Computed values

* Cu (Fm-3m, no. 225), Cl trapped at a vacancy, vacancy creation plus Cl insertion beside 12 Cu, HCl dissociating to supply Cl and give off H2: r2SCAN (remark: not checked against measurements) solution energy E_sol excluding zero-point energy 2.63 eV, E_sol (with ZPE) 2.60 eV
* amorphous ZrO2 network, one Ne atom, most stable location in one simulation box, center-to-nearest-atom distance in undisturbed glass: 2.38 Å, shortest contact: Ne···Zr 2.52 Å: PBE0-D3(BJ) on r2SCAN+rVV10 geometries (remark: not checked against measurements; a learned potential made the glass) solution energy E_sol (gas-phase reference, negative = bound) 0.49 eV
* amorphous La2O3 network, one H2O molecule, most stable location in one simulation box, center-to-nearest-atom distance in undisturbed glass: 2.48 Å, shortest contact: H···O 1.47 Å: r2SCAN+rVV10 (remark: not checked against measurements; a learned potential made the glass; for the intact gas, which may also react with the glass; a structure isn't fully relaxed) solution energy E_sol (gas-phase reference, negative = bound) -1.28 eV, ΔZPE of dissolution 0.07 eV
* Pt (Fm-3m, no. 225), O interstitial (O_i), most favorable position, O 4-fold coordinated by Pt, with respect to O in gaseous O2: PBEsol on rescaled r2SCAN geometries (remark: the same calculation in r2SCAN missed its lab check on heats of solution; run without spin, though r2SCAN would give the crystal moments) solution energy E_sol excluding zero-point energy 1.66 eV, energy of dissolution (r2SCAN ZPVE included) 1.71 eV
* WN (Pm-3m, no. 221), Ag substitutional on W (AgW): optB86b-vdW on r2SCAN geometries (remark: not checked against measurements) E_sol(Ag), μ_Ag = E_bulk(Ag), μ_W = E_bulk(W) 4.59 eV
* amorphous HfAl2O5 with one added Mo atom, in charge state +4, EF = (E_VBM + E_CBM)/2, averaged over the most favourable site per cell: DD-PBE0 on r2SCAN geometries (remark: not checked against measurements; a learned potential made the glass; the glass settled further in some cells; this method may prefer other sites) insertion energy relative to an isolated Mo atom -3.58 eV
* Ta (Im-3m, no. 229), C interstitial (C_i), C in its ground-state site, adjacent to 6 Ta, carbon reference state: diamond: r2SCAN (remark: this method missed its lab check on heats of solution) solution energy E_sol excluding zero-point energy -1.25 eV
* hydrogenated amorphous SiC with 42 atomic percent hydrogen (simulated as Si40C44H60), one CO2 molecule, most stable location in one simulation box, center-to-nearest-atom distance in undisturbed glass: 2.49 Å, shortest contact: O···H 2.32 Å: rev-vdW-DF2 on r2SCAN+rVV10 geometries (remark: not checked against measurements; the glass is a bond-switching model; for the intact gas, which may also react with the glass) solution energy E_sol (gas-phase reference, negative = bound) -0.28 eV
* V2N (P-31m, no. 162), Co substitutional on vanadium (Co_V): optB86b-vdW on r2SCAN geometries (remark: not checked against measurements) E_sol(Co), μ_Co = E_bulk(Co), μ_V = E_bulk(V) 1.93 eV
* an extra Al atom in borophosphosilicate glass with three B and two P to 14 Si, charge +1, Fermi level at mid-gap, mean over cells' lowest sites: r2SCAN (remark: not checked against measurements; the glass is a bond-switching model) E_sol (ref. bulk Al) -1.87 eV, insertion energy relative to an isolated Al atom -5.46 eV
* interstitial La impurity in hydrogenated silicon carbonitride dielectric (amorphous SiCN:H, [H] = 39 at.%), in charge state +2, EF = (E_VBM + E_CBM)/2, averaged over the most favourable site per cell: PBEsol on r2SCAN geometries (remark: not checked against measurements; the glass is a bond-switching model; the glass settled further in some cells) E_sol (ref. bulk La) 1.20 eV, insertion energy relative to an isolated La atom -3.55 eV
* Ti5Si3 (P6_3/mcm, no. 193), Li substitutional on Ti (LiTi), most favorable crystallographically distinct site: RPBE on r2SCAN geometries (remark: not checked against measurements) E_sol(Li), μ_Li = E_bulk(Li), μ_Ti = E_bulk(Ti) 1.41 eV
* interstitial Li atom in a-SiOₓ (x = 1.5), in charge state +1, EF = (E_VBM + E_CBM)/2, averaged over the most favourable site per cell: r2SCAN+rVV10 on r2SCAN geometries (remark: not checked against measurements; the glass is a bond-switching model) E_sol (ref. bulk Li) -1.06 eV, insertion energy relative to an isolated Li atom -2.68 eV
* extra Al atom in borosilicate glass with four B to 15 Si, in charge state +2, EF = (E_VBM + E_CBM)/2, averaged over the most favourable site per cell: PBEsol on r2SCAN geometries (remark: not checked against measurements; the glass is a bond-switching model) E_sol (ref. bulk Al) 3.43 eV, insertion energy relative to an isolated Al atom -0.38 eV
* CoSi2 (Fm-3m, no. 225), Ni substitutional on Co (NiCo), chemical-potential range limited by precipitation of the pure elements or by vacancies forming spontaneously, without other compounds as competing phases: PBEsol on r2SCAN geometries (remark: not checked against measurements) solution energy of Ni under Co-rich conditions, relative to bulk Ni 0.00 eV, solution energy of Ni under Si-rich conditions, relative to bulk Ni -1.73 eV
* phosphosilicate glass with one P to eight Si (modelled as Si32P4O74), one Cl2 molecule, at one cell's lowest site, centred 2.92 Å from the nearest atom of the undisturbed glass, closest contact Cl to O 2.89 Å: rev-vdW-DF2 on r2SCAN+rVV10 geometries (remark: not checked against measurements; the glass is a bond-switching model) solution energy E_sol (gas-phase reference, negative = bound) -0.35 eV
* additional copper atom in an amorphous SiBCN matrix containing 8% hydrogen, in charge state -1, EF = (E_VBM + E_CBM)/2, averaged over the most favourable site per cell: DD-PBE0 on r2SCAN geometries (remark: not checked against measurements; the glass is a bond-switching model; the guest binds to a flaw of the glass in some cells; the glass settled further in some cells) insertion energy relative to an isolated Cu atom -2.85 eV
* Si36F8O68 model of FSG (SiOF) containing 7 atom % F, one H2O molecule, most stable location in one simulation box, center-to-nearest-atom distance in undisturbed glass: 2.54 Å, shortest contact: H···F 2.00 Å: rev-vdW-DF2 on r2SCAN+rVV10 geometries (remark: not checked against measurements; the glass is a bond-switching model) solution energy E_sol (gas-phase reference, negative = bound) -0.39 eV
* amorphous AlN with one added Ga atom, in charge state +3, EF = (E_VBM + E_CBM)/2, averaged over the most favourable site per cell: HSE06 on r2SCAN geometries (remark: not checked against measurements; a learned potential made the glass) insertion energy relative to an isolated Ga atom -1.12 eV
* amorphous SiBCN with 8% H (modelled as Si28B24N54C8H10), one HF molecule, at one cell's lowest site, centred 2.51 Å from the nearest atom of the undisturbed glass, closest contact H to N 1.53 Å: rev-vdW-DF2 on r2SCAN+rVV10 geometries (remark: not checked against measurements; the glass is a bond-switching model; for the intact gas, which may also react with the glass) solution energy E_sol (gas-phase reference, negative = bound) -0.84 eV
* interstitial Ca atom in a-SiOₓ (x = 1.5), net charge 0, mean of per-cell minimum-energy sites: HSE06 on r2SCAN geometries (remark: not checked against measurements; the glass is a bond-switching model; charge or spin leaves the guest in some cells; the glass settled further in some cells) insertion energy relative to an isolated Ca atom -1.68 eV
* Ru (P6_3/mmc, no. 194), Br trapped at a vacancy, Br adjacent to 12 Ru, relative to the vacancy-free host and Br2 gas: r2SCAN+rVV10 on rescaled r2SCAN geometries (remark: not checked against measurements) solution energy E_sol excluding zero-point energy 3.91 eV, energy of dissolution (r2SCAN ZPVE included) 3.92 eV
* an extra Cu atom in amorphous Y2O3, charge 0, mean over cells' lowest sites: HSE06 on r2SCAN geometries (remark: not checked against measurements; a learned potential made the glass; charge or spin leaves the guest in some cells; the glass settled further in some cells) insertion energy relative to an isolated Cu atom -1.71 eV
* RuAl (Pm-3m, no. 221), Mg substitutional on Ru (MgRu): RPBE on r2SCAN geometries (remark: not checked against measurements) E_sol(Mg), μ_Mg = E_bulk(Mg), μ_Ru = E_bulk(Ru) 0.79 eV
* a-SiO_x with x = 1.5 (simulation cell: Si44O66), one H2O molecule, most stable location in one simulation box, center-to-nearest-atom distance in undisturbed glass: 2.69 Å, shortest contact: H···O 1.88 Å: r2SCAN+rVV10 (remark: not checked against measurements; the glass is a bond-switching model) solution energy E_sol (gas-phase reference, negative = bound) -0.67 eV, ΔZPE of dissolution 0.09 eV
* amorphous W2C with one added Ti atom, largest interstitial voids as initial sites, relaxed, arithmetic mean over sites: r2SCAN (remark: not checked against measurements; a learned potential made the glass; the glass settled further at some sites) E_sol (ref. bulk Ti) -0.90 eV
* an extra K atom in amorphous MgSiO3, charge +1, Fermi level at mid-gap, mean over cells' lowest sites: HSE06 on r2SCAN geometries (remark: not checked against measurements; a learned potential made the glass; the glass settled further in some cells) insertion energy relative to an isolated K atom -3.15 eV
* CuAl2 (I4/mcm, no. 140), Ge substitutional on Al (GeAl): PBEsol on r2SCAN geometries (remark: not checked against measurements) E_sol(Ge), μ_Ge = E_bulk(Ge), μ_Al = E_bulk(Al) 0.27 eV
* amorphous Al2O3 with one added Co atom, in charge state +3, EF = (E_VBM + E_CBM)/2, averaged over the most favourable site per cell: HSE06 on r2SCAN geometries (remark: not checked against measurements; a learned potential made the glass; an electronic state is unsure) insertion energy relative to an isolated Co atom -1.09 eV
* an extra Tl atom in organosilicate glass (SiCOH) with CH2 as a quarter of its bridges, charge +1, Fermi level at mid-gap, mean over cells' lowest sites: r2SCAN (remark: not checked against measurements; the glass is a bond-switching model) E_sol (ref. bulk Tl) 0.66 eV, insertion energy relative to an isolated Tl atom -1.42 eV
* Mo3Si (Pm-3n, no. 223), F trapped at a vacancy of Mo, F coordinated by 3 Mo and 3 Si, vacancy formation energy included, F referenced to F2 gas and removed Mo to elemental Mo: PBEsol on rescaled r2SCAN geometries (remark: not checked against measurements) solution energy E_sol excluding zero-point energy 1.10 eV, energy of dissolution (r2SCAN ZPVE included) 1.12 eV
* amorphous Si2N2O network, one H2 molecule, most stable location in one simulation box, center-to-nearest-atom distance in undisturbed glass: 2.73 Å, shortest contact: H···O 2.57 Å: r2SCAN+rVV10 (remark: not checked against measurements; a learned potential made the glass) solution energy E_sol (gas-phase reference, negative = bound) -0.12 eV, ΔZPE of dissolution 0.09 eV